Computed values

La2Ga2Si [Cmcm] was studied in DFT (r2SCAN), where its DOS at EF equals 0.47 per eV per atom.

AlNi4Sc2Si3 [P-4m2] was studied in DFT (r2SCAN), where its reflectance (λ = 450 nm) equals 42 %, its reflectance (λ = 550 nm) equals 44 %, its reflectance (λ = 633 nm) equals 46 % and its reflectance (λ = 650 nm) equals 49 %.

Within DFT (r2SCAN), La3Rh2Ga3 [P-62m] is found to have a free-carrier plasma frequency of 3.48 eV, a root-mean-square Fermi velocity of 3.71 ×10⁵ m/s, a ρ0λ product of 16.4 ×10⁻¹⁶ Ω m², a plasma frequency along the direction where it is lowest of 2.82 eV, a maximum plasma frequency of 4.53 eV and a product of bulk resistivity and mean free path (ρ0λ) along the optimal axis of 9.36 ×10⁻¹⁶ Ω m².

CrNi2Pt3 [Cmmm] was studied in DFT (r2SCAN), where its net magnetization equals 0.22 T and its spin polarization P at the Fermi energy equals -38 %.

Within DFT (r2SCAN), SnPtSb [P21/c] is found to have a maximum ρλ over the transport axes of 37.6 ×10⁻¹⁶ Ω m².

Ni7Co2Y3 [R-3m] was studied in DFT (r2SCAN), where its maximum ρλ over the transport axes equals 24.3 ×10⁻¹⁶ Ω m² and its spin polarisation of the current equals 47 %.

TaZr3Ca4N8 [R-3m] was studied in DFT (r2SCAN), where its partial DOS of Ca 3d states at EF per eV and Ca atom equals 0.15, its partial DOS of Zr 4d states at EF per eV and Zr atom equals 0.22, its partial DOS of Ta 5d states at EF per eV and Ta atom equals 0.39 and its partial DOS of N 2p states at EF per eV and N atom equals 0.046.

Ac2ErHoO6 [P21/c] was studied in DFT (r2SCAN), where its average volume per atom equals 15.7 Å³/atom.

Within DFT (r2SCAN), Gd2CN3Cl [Cmmm] is found to have an average Bader charge of Gd of 2.00 e, an average Bader charge of C of 1.79 e, an average Bader charge of N of -1.66 e and an average Bader charge of Cl of -0.80 e.

Within DFT (r2SCAN), Dy3Ni13B2 [P6/mmm] is found to have an average volume per atom of 12.4 Å³/atom.

Within hybrid DFT (HSE06), BiZnCa2Sb [Cmc21] is found to have a calculated minimum direct energy gap of 0.59 eV, a calculated fundamental gap including spin–orbit effects of 0.06 eV and a calculated SOC-corrected minimum direct gap of 0.23 eV.

Within r²SCAN+rVV10, Ca2ZnBiAs [P21/m] is found to have an average Bader volume per Ca atom of 15.6 Å^3, an average Bader volume per Zn atom of 21.6 Å^3, an average Bader volume per Bi atom of 49.8 Å^3 and an average Bader volume per As atom of 37.1 Å^3.

Within r²SCAN+rVV10, La4SiSb2 [I-42d] is found to have a compression modulus of 51 GPa.

Within r²SCAN+rVV10, RhY6Te5 [C2/m] is found to have a first-neighbor distance r(Y–Rh) of 2.72 Å and a first-neighbor distance r(Y–Te) of 3.10 Å.

IrTlCs2I6 [Fm-3m] was studied in r²SCAN+rVV10, where its first-neighbor distance r(Ir–I) equals 2.68 Å, its first-neighbor distance r(Tl–I) equals 3.22 Å and its first-neighbor distance r(Cs–I) equals 4.19 Å.

Within DFT (r2SCAN), Ca8Mg2Ir [C2/m] is found to have an Ir 5d orbital occupancy per atom of 8.9 and a centroid of the occupied Ir 5d PDOS (EF = 0) of -1.97 eV.

Within DFT (r2SCAN), VCrPd6 [P4/mmm] is found to have an average Bader charge of V of 1.29 e, an average Bader charge of Cr of 0.99 e and an average Bader charge of Pd of -0.38 e.

Within DFT (r2SCAN), TaInPdO6 [P42nm] is found to have an average volume per atom of 11.7 Å³/atom.

Within r²SCAN+rVV10, Ca3Sb4 [Cmcm] is found to have a maximum ρλ over the transport axes of 78.0 ×10⁻¹⁶ Ω m².

TaTmSr2O6 [P21/c] was studied in DFT (r2SCAN), where its elastic stiffness constant C46 equals 5.0 GPa.

Within DFT (r2SCAN), ordered Zr0.5Ti1.5Mn [P4/mmm] is found to have an enthalpy of formation of -0.03 eV per atom.

CaZn4Ga3 [P4/mmm] was studied in DFT (r2SCAN), where its modulus of the zinc nuclear quadrupole coupling e²Qq/h equals 2.96 MHz and its max. NQR freq. (Zn) equals 0.818 MHz.

Cu2La6C [P21/c] was studied in DFT (r2SCAN), where its free-carrier plasma frequency equals 1.92 eV, its root-mean-square Fermi velocity equals 2.26 ×10⁵ m/s, its ρ0λ product equals 32.0 ×10⁻¹⁶ Ω m², its plasma frequency along the direction where it is lowest equals 1.65 eV, its maximum plasma frequency equals 2.13 eV and its product of bulk resistivity and mean free path (ρ0λ) along the optimal axis equals 27.2 ×10⁻¹⁶ Ω m².

Within DFT (r2SCAN), Al2Co5SiB2 [P4/mbm] is found to have an enthalpy of formation of -0.42 eV per atom.